2H-WS2 in P63/mmc, -1.5% uniaxial strain along [1-100] by r2SCAN+D3(BJ) → total energy per atom referenced to zero strain 3.239 meV per atom, axial stress under uniaxial loading (tensile positive) -3.800 GPa
Cr2CP2 in R-3m by r2SCAN+D3(BJ) → computed energy gap 0.00 eV